Q: What does PBEsol ΔSCF on r²SCAN+rVV10 geometries give for a surface Zr atom (bonded to 4 O and 2 F, and to Cl of the adsorbate; 0.9 Å below the adsorbate-free surface's top heavy atom) beside reacted SiMe3Cl (split into C3H9Si (on O) and Cl (on Zr)) on fluorinated monoclinic ZrO2(001), with 7.5 bridging F per nm² (coverage 0.93 per nm²) (remark: its lab check passed, but had no case like this; its calibration, in a metal, may not carry over; other products may be lower; less sure for a transition metal in a compound)?
A: The binding energy Eb of the zirconium 3d5/2 level with respect to the vacuum level of the surface without adsorbates (calibrated to one measured line) is 187.76 eV.